When hexagonal Ba3ZnTiWO9 in P63mc (at 300 K) is calculated with DFT-r2SCAN, the wavenumber below which vibrational modes carry 50% of the heat current is 57 cm-1 and the wavenumber below which vibrational modes carry 90% of the heat current is 222 cm-1.